First-principles data

| compound | case | method | remark | result |
|---|---|---|---|---|
| Ge-O bond-breaking reaction in wet etching of Ge silicate by aqueous HCl (cluster model GeF₃-OSi(OH)₃) | associative route in 1 M pre-associated etchant with 3 extra explicit solvent waters | LC-ωPBE-D3(BJ)/SMD//B3LYP-D4 | this method missed its lab check; no saddle was found, so a constrained structure stands in for it | G(TS1) − G(separated reactants) for Ge–Cl formation at 25 °C 20.9 kJ/mol |
| palladium in place of an copper atom in amorphous Cu₅₀Zr₅₀ | mean of the per-site values | r2SCAN | not checked against measurements; a learned potential made the glass; sites were chosen for an easy hop of the host's atom | Eb(solute–V_Cu), neighbouring pair, positive for attraction 0.14 eV |
| excess Sb atom in non-crystalline AlN | in the 0 charge state, mean over the most stable site of each cell | PBEsol on r2SCAN geometries | not checked against measurements; a learned potential made the glass; charge or spin leaves the guest in some cells; the glass settled further in some cells | solution energy referenced to bulk Sb 2.74 eV; solution energy relative to a free Sb atom -0.36 eV |
| a-GaZnO (Ga:Zn = 2:1) | O atom (bonded to 1 Ga and 2 Zn at 1.86 to 2.06 Å), sample 7, generated by quenching, no defect introduced | r2SCAN with semicore states | such values missed their lab check; a learned potential made the glass | C_Q(¹⁷O) 3.76 MHz |
| the aqueous cleavage of the Hf-O bond of Hf(OH)3-OY(OH)2(H2O) (a cluster model of doped or mixed HfO2) by H2O2 (keeping its O-O bond) | 3 further explicit waters, etchant at 1 mol/L, an alternative to the lowest path found, a path on which the metal first binds the new group | ωB97M-V/C-PCM//B3LYP-D4 | this method missed its lab check; the metal has fewer neighbors than in many solids, so may react far more easily than its film; the metal may hold too few waters; ωB97M-V's barriers on metals are below measured ones; forms with a further bridge, which can be much lower, were left out | largest free energy barrier at 25 °C measured from the reactants or any preceding minimum 81.1 kJ/mol |
| vapor-phase conversion of HfH₂Cl₂ and AlH₃ into HfH₃Cl and AlH₂Cl by exchange of ligands | - | ωB97X-D3(BJ) | - | length of the newly formed Hf–H bond in the first product 1.85 angstrom; Mayer bond index for the Hf-H bond formed in the first product 0.97; charge on Hf in the first product from Hirshfeld population analysis 0.72 e; r(Al–Cl) for the bond formed in the second product 2.10 angstrom; Mayer bond order of the new Al-Cl bond in the second product 1.18; net charge on Al in the second product from Hirshfeld population analysis 0.52 e |
| the reaction AlH(CH3)2* → Al(CH3)2* + H* on Al/Cu-terminated θ-CuAl2(101) | - | harmonic transition-state theory on r2SCAN+rVV10//rev-vdW-DF2 | the same calculation in rev-vdW-DF2 missed its lab check on barriers; it probably has a faster way to split | log10(kf/s⁻¹) at 200 °C 12.7; log10(kf/s⁻¹) at 300 °C 12.9; log10(kf/s⁻¹) at 400 °C 13.0; 300 °C reverse rate constant per site at unit coverages, log10(k/s⁻¹) 10.6; log10 of the reactive sticking coefficient at 300 °C 0.0 |
| the aqueous cleavage of the Si-N bond of Si(OSi(OH)3)(OH)2-NHSiH3 (a cluster model of nitride with silica on it) by two HF | 3 further explicit waters, etchant at 1 mol/L, its parts already together, associative path | r2SCAN-D4/SMD//B3LYP-D4 | this method missed its lab check; the change with temperature is unreliable; ωB97M-V's Si-N barriers are far below those from measured etch rates | log10 of the per-bond transition state theory rate in s⁻¹ at 80 °C with 1 M preformed etchant complex 7.2 |
| Zn at the Σ13 (431)[-111] symmetric tilt grain boundary in fcc Cu | one solute atom per 0.98 nm² | r2SCAN | not checked against measurements | free-surface segregation energy, ΔE_seg^FS, relative to substitutional solute in bulk Cu, for the lowest-energy site on either fracture surface (negative = segregation favored) -0.37 eV |
| gaseous V(OH)(OEt)3 | name: triethoxo(hydroxo)vanadium | ωB97X-D3(BJ) | - | length of the shortest bond between central V and ligand O 1.760 angstrom; max. central atom-ligand distance d(V-O) 1.795 angstrom; θ_min(O–V–O) 103 °; maximum O-V-O angle 114 ° |
| the transition state of the gas-phase ligand exchange WOF4 + Al(C2H5)3 → WO(C2H5)F3 + Al(C2H5)2F | singlet path, step 2 of 2 | ωB97X-D3(BJ) | - | d(W–F) for the bond broken by the reaction 2.27 angstrom; bond order (Mayer) of the W–F bond broken on going from reactants to products 0.27; d(Al–C) for the bond broken by the reaction 2.42 angstrom; bond order (Mayer) of the Al–C bond broken on going from reactants to products 0.27; W-C bond distance (bond that forms during the reaction) 2.22 angstrom; Mayer bond order of the new W–C bond made by the reaction 0.84 |
| model 2 of an N-containing O vacancy near the interface of SiO₂ on Si(001) | distance from interface 1 into the Si: 0.8 Å | r2SCAN | one site in one model; shallow levels aren't counted; includes a wider rearrangement of the stack; its depth differs with its charge | stable charge state at the Si VBM 1 e; defect charge state with the Fermi level at the Si conduction band edge 0.00 e |
| β-Si₃N₄(0001) substrate with reactive-site densities of 6.0 NH₂/nm² and 6.0 NH/nm² | reaction N-H* + Cu(dmap)2 → N-Cu(dmap)* + Hdmap (first ligand exchange; dmap = 1-dimethylamino-2-propoxo), 1.50 nm² slab cell | r2SCAN+rVV10 | - | net Bader charge of the reacting H atom at the saddle point 0.57 e; net Bader charge of the reacting Cu atom at the saddle point 1.06 e; net Bader charge of the reacting O atom at the saddle point -1.16 e |
| amorphous oxide with a metal composition of In:Ga:Zn = 4:1:1 | O atom (bonded to 4 In; 2.97 Å from the defect) at interstitial H (charge +1; as a hydroxyl; nearest metals Ga at 2.7 Å, Ga at 2.7 Å, In at 2.8 Å, In at 2.8 Å and In at 3.0 Å) | HSE06 on r2SCAN geometries | such values missed their lab check; a learned potential made the glass | C_Q(¹⁷O) -1.66 MHz |
| O transfer to the surface (WO₂Cl₂* → WOCl₂* + O*) on the Si-terminated (112) slab of tetragonal WSi₂ with a preadsorbed W layer of 18.5 atoms nm⁻² | simulation cell of 1.24 nm² in the surface plane | harmonic transition-state theory on RPBE//rev-vdW-DF2 | the surface itself rearranges; an adsorbed state may be short-lived; it may split as it lands; the barrier may be too high, as the path starts above the reactants' lowest state; the layer is metastable; only an estimate, as no saddle converged; may be too fast, as any rise to the separated fragments isn't counted; further bonds break past the saddle | log10(kf/s⁻¹) at 200 °C -0.1; log10(kf/s⁻¹) at 300 °C 2.3; log10(kf/s⁻¹) at 400 °C 3.9 |
| baddeleyite-type hafnium oxide | Ti-N pair (Ti_Hf–Nᵢ), spin-polarized, total moment 1 μB at charge state -2 and 0 μB at charge state -3, not the lowest-energy structure but a metastable one at charge state -2 | HSE06 | one charge is never the lowest (negative U); the same atoms are lower as another defect | configuration coordinate displacement ΔQ for the -2/-3 transition 5.70 amu^½ Å; largest atomic displacement between the -2 and -3 charge states 0.39 angstrom |